DFT results

Q: What does r2SCAN meta-GGA give for CrNaSe2 in R-3m?
A: The electron effective mass is 0.52 electron masses.

Task: estimate the r2SCAN+rVV10 result for NaAcPo2 in R-3m.
Answer: electron effective mass 0.44 electron masses

Q: What does r2SCAN meta-GGA give for Mg2Na2O6W in C2/m?
A: The electron effective mass is 2.20 electron masses.

Task: estimate the r2SCAN+rVV10 result for Rb3Se8TiY3 in R-3m.
Answer: electron effective mass 2.20 electron masses

Task: estimate the r2SCAN+rVV10 result for BrHORb2 in P2_1/m.
Answer: electron effective mass 0.41 electron masses

Q: What does r2SCAN+U give for FeInMgO4 in Imma?
A: The electron effective mass is 15.00 electron masses.

Task: estimate the r2SCAN meta-GGA result for AlBa2H7 in C2/c.
Answer: electron effective mass 1.50 electron masses

Q: What does r2SCAN+rVV10 give for C20H17NO2 in P1?
A: The electron effective mass is 4.50 electron masses.

Q: What does r2SCAN+U give for Cr3Ti(PO4)6 in P1?
A: The electron effective mass is 5.20 electron masses.

Q: What does r2SCAN+rVV10 give for BCl4Rb in P-42_1c?
A: The electron effective mass is 0.86 electron masses.

Task: estimate the r2SCAN meta-GGA result for RbKAgH3 in P21/m.
Answer: electron effective mass 0.55 electron masses

Q: What does r2SCAN+U+rVV10 give for Cl6MoRb2 in R-3m?
A: The electron effective mass is 6.10 electron masses.